{"formula": "Co₂AsO₃Cl", "sg": "Ama2", "xc": "r2SCAN+U", "density [g/cm³]": 3.38}